Al2WO6 (Pbcn) | HSE06 | calculated lowest direct bandgap: 4.07 eV